Computed values

Ga2IrBa6 (21-30) (#189) by r2SCAN meta-GGA (remark: perhaps lowered by a distortion) -> specific surface energy 0.4 J/m²
PdRe3W3Ti3 (102) (#123) by r2SCAN meta-GGA -> specific surface energy 3.0 J/m²